When BaSrLaBiO<sub>6</sub> [P-1, No. 2] is calculated with r2SCAN, the magnitude of C<sub>Q</sub>(Sr) is 46.9 MHz and the highest nuclear quadrupole resonance frequency of strontium is 7.81 MHz. We ran r2SCAN on LaRhGe [P2<sub>1</sub>/c, No. 14] and found that its mean Bader atomic volume of lanthanum is 22.6 Å^3, its mean Bader atomic volume of rhodium is 22.9 Å^3 and its mean Bader atomic volume of germanium is 20.6 Å^3. We ran r2SCAN on NiCu<sub>5</sub>In<sub>2</sub> [P4/mmm, No. 123] and found that its real dielectric function ε<sub>1</sub>(633 nm) is -13 and its imaginary permittivity ε″ at 633 nm is 11. We ran r2SCAN on BaRhGa<sub>6</sub> [P4/mmm, No. 123] and found that its perceptual lightness L* is 80, its CIELAB red-green coordinate a* is 3, its yellowness (b*) is 6 and its chroma (C*<sub>ab</sub>) is 7. When BaSrMg2Sn2 [P-3m1] is calculated with r2SCAN, the perceptual lightness L* is 78, the CIELAB red-green coordinate a* is -3, the yellowness (b*) is 9 and the chroma (C*<sub>ab</sub>) is 9. When YbGa<sub>4</sub>Ge<sub>2</sub> [I4cm, No. 108] is calculated with r2SCAN, the bandwidth of hyperbolic dispersion is 0.00 eV and the interband ε<sub>2</sub> averaged over 800–2500 nm is 48. We ran r²SCAN+rVV10 on K3Ce3PaS8 [R-3m] and found that its m<sub>e</sub>* is 10.00 m_0. We ran r2SCAN on BiSc4N3 [P63/mmc] and found that its shear modulus μ is 88.4 GPa, its modulus of elasticity is 220 GPa, its ν is 0.24, its mass per unit volume is 6.21 g/cc, its hydrostatic bulk modulus is 142 GPa and its universal elastic anisotropy index is 0.11.